First-principles data

crystal  symmetry  case  functional  remark  result
Fe5Ni6Al  Immm  -  DFT (r2SCAN)  doubtful: it includes the strain energy of another functional's geometry  ΔHf -0.17 eV per atom
La3Pt2N3P2  I4/mmm  -  MS-PBEl  -  N(E) within ~0.2 eV of EF 0.309 states/eV per atom
CoPd5  C2/m  -  r²SCAN+SOC  -  N(E) within ~0.2 eV of EF 1.006 states/eV per atom; largest atomic spin magnetic moment 2.313 μ_B; max. abs. orbital moment on a single atom 0.091 μ_B
Ti3B2O  C2/m  -  hybrid DFT (HSE06)  -  calculated band-gap energy 0.00 eV
BaNi4InO7  F-43m  spins up-up-down-down  hybrid DFT (HSE06)  -  net spin moment 0.00 μB per atom
C3H5NTe2  P-1  -  DFT (LDA)  -  volume per atom 13.5 Å³/atom
FeGaO4  I4_1md  -0.8% biaxial strain in the (001) plane  HSE12s  doubtful: the gap is so narrow that the bands may be crossed or inverted  calculated band-gap energy 0.12 eV
MnPd3Ni4  I4/mmm  -  DFT-PBEsol  -  shear sound speed (polycrystalline) 2.927 km s⁻¹; Debye temperature (elastic) 421.5 K